Simulation summary

When vanadium replacing Nb in C40 NbSi₂ (V doping level: 11.1%) is calculated with PBEsol, the DOS within ~0.4 eV of EF is 0.343 states/eV per atom.
We ran r2SCAN on BaPbZr2O6 [P4/mmm] and found that its average electron effective mass is 0.73 m_0.
We ran LDA on the (11-20) AgAuSSe surface [R3m] (8.0 Å thick layer) and found that its electron work function is 5.96 eV.
We ran LAK on ordered SnS₀.₅TeSe₀.₅ [P2/m] and found that its DOS within ~0.4 eV of EF is 0.177 states/eV per atom.
When Nb₂GeS [Imm2] is calculated with PBEsol, the a-axis length is 3.282 Å, the cell parameter along the b axis is 3.468 Å, the lattice parameter c is 11.35 Å, the crystallographic density Dx is 7.471 g/cc, the average nearest-neighbor distance is 2.521 Å and the min. internuclear distance is 2.479 Å.
When the (100) ordered Ta₀.₅Nb₀.₅N surface [Imm2] (8.8 Å thick layer) is calculated with PBEsol, the DOS within ~0.2 eV of EF is 0.484 states/eV per atom.
We ran r2SCAN on Pb replacing Sc (Pb_Sc) in O3-NaScO₂ [R-3m] (1 out of 7) and found that its total spin magnetic moment of the cell is 1 μB and its largest atomic spin magnetic moment is 0.248 μB.
When the (100) surface of V3B4 [Immm] (7.4 Å film) is calculated with PBEsol, the electron work function is 4.63 eV.
When F replacing O (F_O) in Y₂BiO₂ (yttrium bismuth oxide) [I4/mmm] (-0.75% biaxial strain in the (001) plane (indexed on the ordered cell), 1 in 10) is calculated with r2SCAN, the substitution energy E_sub is -0.08 eV.
We ran WC on the (001) beta-Co surface (6.9 Å thick layer) and found that its DOS within ~0.2 eV of EF is 1.207 states/eV per atom, its spin polarisation in the vicinity of the Fermi level is -73.87 % and its largest atomic spin magnetic moment is 1.830 μB.
We ran LDA on an isolated sheet of ordered SnS₁.₅Se₀.₅ [Pm] (2 ML) (remark: doubtful) and found that its ionisation energy is 6.31 eV.
We ran SevenNet-l3i5+D3(BJ) (machine-learned potential) on the (110) chalcopyrite MgSiAs₂ surface [I-42d] (8.4 Å thick layer) and found that its surface energy σ is 0.85 J/m^2.
In experiments on ZrC (Fm-3m), the mean surface energy is 0.9 J/m². When the (001) surface of rock-salt ZrC [Fm-3m] (9.3 Å film) is calculated with r2SCAN, the surface energy σ is 1.73 J/m^2.
When the (11-20) ordered Cd₀.₅Zn₀.₅Se₀.₅Te₀.₅ surface [R3m] (8.6 Å thick layer) is calculated with rev-vdW-DF2+U, the calculated Eg is 1.54 eV.
When ordered Zr₀.₇₅Ti₀.₂₅GeSi [C222] is calculated with AM05 (remark: doubtful: it includes the strain energy of another functional's geometry), the ΔEf is -0.63 eV atom⁻¹.
When the (111) L12 AuCu₃ surface [Pm-3m] (4.3 Å thick layer) is calculated with SevenNet-0 (machine-learned potential), the surface energy σ is 1.03 J/m^2.
When a sheet of WMo3S8 [Cm] (1 layer) is calculated with PBE+D3(BJ), the harmonic average of the effective mass of holes over crystal directions is 0.535 m_0.
When the (11-20) Ge₂SiC surface [R3m] (3.5 Å thick layer) is calculated with LDA, the ionisation energy is 5.03 eV.
When Zr2Ti2VN5 [Imm2] is calculated with LDA, the total magnetic moment per atom is 0.00 μB/atom.
We ran GFN1-xTB (tight binding) on Ga₅AlP₂NAs₃ [Pm] and found that its bulk modulus B is 66 GPa.
We ran LDA on a neutral Si-on-Pb antisite in PbSiO3 [Pm-3m] (40-atom cell, from the pure elements) (remark: doubtful: it includes the strain energy of another functional's geometry) and found that its ΔEf is 1.65 eV.
When AuAg2 [P-3m1] is calculated with PBE, the a-axis length is 2.938 Å, the lattice parameter c is 7.159 Å, the crystallographic density Dx is 12.81 g/cc, the average nearest-neighbor distance is 2.917 Å and the min. internuclear distance is 2.907 Å.
We ran PBEsol on Ga₃Al₃P₄Sb₂ [Pmm2] (remark: doubtful) and found that its static dielectric constant ε0 is 13.4.
When Cu2TlInSe4 [I-4] is calculated with PBE, the a-axis length is 5.921 Å and the lattice parameter c is 11.92 Å.
We ran PBEsol+D3(BJ) on the (11-20) BeZn₂SSe₂ surface [P3m1] (5.7 Å thick layer) and found that its E_vac − E_CBM is 3.85 eV.
When In₆AlP₅As₂ [R3m] is calculated with PET-OMAD-S (machine-learned potential), the modulus of rigidity (Hill average) is 30.06 GPa, the Young's modulus (Voigt–Reuss–Hill average) is 77.73 GPa, the elastic constant C11 is 109.7 GPa, the elastic constant C12 is 42.45 GPa, the elastic constant C13 is 35.51 GPa and the elastic constant C33 is 117.3 GPa.
We ran PBEsol on a thin film exposing the (10-10) face of Li-La-Bi compound Li₃LaBi₂ (around 12 angstroms thick, outermost lithium swapped out for silver) and found that its E_vac − E_CBM is 4.46 eV.
When N replacing O (N_O) (4-fold site) in CsSbP₂O₈ [P-3] (N doping level: 12.5%) is calculated with PBE0, the calculated width of the largest electronic gap close to EF is 2.600 eV, the calculated occupied-unoccupied gap is 0.000 eV, the total spin magnetic moment of the cell is 1 μB and the largest atomic spin magnetic moment is 0.625 μB.
We ran r2SCAN on the (100) tetragonal HfO₂ surface (8.9 Å thick layer) and found that its surface energy σ is 1.72 J/m^2.
When the (10-10) surface plane of Co-Al compound CoAl [R-3m] (6.2 Å thick layer) is calculated with PET-OMat-S (machine-learned potential), the surface energy σ is 1.52 J/m^2.
When the Zn-Sn-Bi compound ZnSnBi₂ [R3m] is calculated with PBEsol (remark: without LO-TO splitting), the highest-frequency Γ mode without LO–TO splitting is 183 cm-1.
When bulk AlN (adamantine, P63mc) is measured, the band gap is 6.2 eV (300 K). We ran PBE on the (10-10) surface of wurtzite AlN [P63mc] (10.8 Å film) and found that its calculated Eg is 2.62 eV.